Calculated properties

RPBE ΔSCF on r2SCAN+rVV10 geometries gives a Cl atom (bonded to 3 Ta of the surface; one of 2 alike) of reacted SiHCl3 (split into ClSi (on Ta), H (on Ta) and 2 × Cl (on Ta)) on bare Ta(110) (coverage 0.81 per nm²) (remark: not checked against measurements; other products may be lower) a ΔBE(Cl 2p3/2) vs. Cl bonded to Si in SiHCl₃(g) (adsorbate-free surface work function Φ added) of -2.19 eV.
HSE06 ΔSCF on r2SCAN+rVV10 geometries gives a Cl atom (bonded to Ga; accepting 2 H bonds from O) of intact adsorbed GaMe2Cl on α-cristobalite SiO₂(101) slab with single (Q3) silanols at a coverage of 4.9 nm⁻² (adsorbate coverage of 0.61 per nm²) (remark: not checked against measurements) a core-level Cl 2p3/2 binding-energy shift (relative to Cl bonded to Ga in gaseous GaMe2Cl) of -0.56 eV.
HSE06 ΔSCF on r2SCAN+rVV10 geometries gives a Cl atom (bonded to Hf; one of 2 alike) of intact adsorbed HfCl4 on hydroxylated monoclinic HfO2(001), with 7.6 bridging OH per nm² (coverage 0.95 per nm²) (remark: not checked against measurements; partly dissociated, with a bond stretched by over 18%) a Cl 2p3/2 XPS chemical shift referenced to the Cl atom bonded to Hf in the free HfCl₄ molecule of -3.13 eV.
HSE06 ΔSCF on r2SCAN+rVV10 geometries predicts that a Cl atom (in ClH2Si; bonded to Si) of the adsorbed product of the step O-H* + SiH2Cl2 → O-SiH2Cl* + HCl on OH-terminated anatase TiO₂(001) (4.7 terminal OH nm⁻²) (adsorbate coverage of 0.78 per nm²) (remark: not checked against measurements; the real surface's full reconstruction is left out; the product may have lower forms) has a Cl 2p3/2 XPS chemical shift referenced to the Cl atom bonded to Si in the free SiH₂Cl₂ molecule of -1.32 eV.
HSE06 ΔSCF on r2SCAN+rVV10 geometries gives a Cl atom (in Cl3Ti; bonded to Ti, and to 2 Zr of the surface) of the adsorbed product of the step TiCl3* → TiCl2* + Cl* (earlier: TiCl4 dissociates at its bond to Cl) on bare monoclinic-phase ZrO₂ (-111) substrate (adsorbate coverage of 0.75 per nm²) (remark: not checked against measurements; the product may have lower forms) a Cl 2p3/2 XPS chemical shift referenced to the Cl atom bonded to Ti in the free TiCl₄ molecule of -2.49 eV.
PBEsol ΔSCF on r2SCAN+rVV10 geometries predicts that a Cl atom (bonded to Si) of intact adsorbed SiMeCl3 on bare Rh(111) (coverage 1.01 per nm²) (remark: not checked against measurements; at best metastable, as a reacted form is lower; the hole is probably overscreened in this small cell; a charge-transfer final state, so the main line may lie higher) has a core-level Cl 2p3/2 binding-energy shift (relative to Cl bonded to Si in gaseous SiMeCl3, after adding the adsorbate-free surface's work function) of -0.65 eV.
r2SCAN ΔSCF on r2SCAN+rVV10 geometries gives a Cl atom (in Cl2Ti; bonded to Ti, and to Co of the surface; one of 2 alike) of the adsorbed product of the step TiCl3* → TiCl2* + Cl* (earlier: TiCl4 dissociates at its bond to Cl) on bare Co(0001) (coverage 1.19 per nm²) (remark: not checked against measurements; the product may have lower forms) a ΔBE(Cl 2p3/2) vs. Cl bonded to Ti in TiCl₄(g) (adsorbate-free surface work function Φ added) of -2.51 eV, a Cl 2p3/2 BE shift, initial-state part (adsorbate-free surface WF added, reference: Cl bonded to Ti in gas-phase TiCl₄) of -0.19 eV and an electronic relaxation part of the work-function-corrected chlorine 2p3/2 XPS shift vs. Cl attached to Ti in TiCl₄ vapour (Φ of the adsorbate-free surface added) of -2.32 eV.
r2SCAN ΔSCF on r2SCAN+rVV10 geometries predicts that a Cl atom (bonded to Hf, and to Zn of the surface) of intact adsorbed HfCl4 on fluorinated wurtzite ZnO(10-10) (F coverage 11.9 nm⁻²) (adsorbate coverage of 0.75 per nm²) (remark: not checked against measurements; the surface is metastable, as it has a lower form; at best metastable, as a reacted form is lower; a bond of the surface opens) has a Cl 2p3/2 XPS chemical shift referenced to the Cl atom bonded to Hf in the free HfCl₄ molecule of -0.29 eV, a Cl 2p3/2 binding-energy shift excluding final-state relaxation, relative to Cl bound to Hf in gaseous HfCl₄ of 0.97 eV and a final-state relaxation contribution to the Cl 2p3/2 chemical shift from chlorine bonded to hafnium in the free HfCl₄ molecule of -1.26 eV.